Calculated properties

compound, space group, system, method, remark, highest zone-center phonon frequency [cm-1]
orthorhombic Co₄Ni, Immm, under biaxial strain of +1.2% in the (100) plane, MEAM (force field), without LO-TO splitting, 310